Calculated properties

α-cristobalite SiO₂(101) with a surface NH₂ density of 4.9 nm⁻², etch step (*O)3Si(NH2) + HF(g) + HF(g) → (*O)2SiF(NH2) + *OH + HF(g) (HF breaking the Si-O back bond, with a second HF as the proton's relay), cell area 1.63 nm²; HSE06-D3(BJ)//r2SCAN+rVV10 with a CCSD(T) cluster correction (remark: not checked against measurements; a better way to the gas may need less; the surface is metastable, as it has a lower form); desorption energy of the gas-phase product 0.56 eV